## an O vacancy with 2 N in place of 2 O beside it near the interface of amorphous Al2O3 on amorphous InGaZnO4, 6.4 Å into the amorphous InGaZnO4 from interface 1
TASK results
remark: one site in one model; the glass itself may hold the carrier; includes a wider rearrangement of the stack; an unsure charge correction; the same calculation in HSE06 missed its lab check
(+3/0) charge transition level above the VBM of amorphous InGaZnO$_4$: 0.53 eV

## oxygen vacancy near the a-SiO$_2$/a-InGaZnO$_4$ interface, in the amorphous SiO$_2$, 1.6 Å away from interface 1
r²SCAN results
remark: one site in one model; one charge is only metastable; the same calculation in HSE06 missed its lab check
(+2/0) charge transition level above the VBM of amorphous InGaZnO$_4$: 2.22 eV